DFT results

compound & symmetry & theory & volume [Å³ per atom] \\
\hline
TiScN$_{2}$ & #166 & PET-MAD-S 1.6 (machine-learned potential) & 10.4 \\
Mo$_{2}$WTa$_{3}$ & #123 & PET-OMat-S (machine-learned potential) & 16.9 \\